We ran HSE06 on r2SCAN geometries on an extra V atom in amorphous Si3N4 (charge 0, mean over cells) (remark: not checked against measurements; a learned potential made the glass; the guest binds to a flaw of the glass in some cells; a lower path may be missing) and found that its diffusion barrier for 10 Å of travel starting at the global-minimum site is 3.74 eV.

When an isolated Co adatom on Cu(100) with 25% Zn in the top layer is calculated with RPBE (remark: the same calculation in r2SCAN+rVV10 missed its lab check on metal adatoms; the added element's arrangement is assumed), the adsorption energy referenced to the isolated gas-phase atom (negative if bound) is -2.613 eV.

When Ge on B's site in TiB2 in P6/mmm (rich limits set by the pure elements or spontaneous vacancies, ignoring other compounds) is calculated with DFT (r2SCAN) (remark: not checked against measurements; may not be converged with the cell's size), the heat of solution of bulk germanium at the Ti-rich limit is 2.82 eV and the heat of solution of bulk germanium at the B-rich limit is 4.50 eV.

We ran DFT (r2SCAN) on the Cl atom at the [1-210]-axis symmetric tilt grain boundary on the (20-21) plane of hcp Ru (substituting for Ru 1.3 Å from the boundary plane, one solute atom per 0.72 nm²) (remark: this method missed its lab check) and found that its solute segregation energy, referenced to a substitutional site in bulk Ru (negative values favour segregation) is -1.18 eV.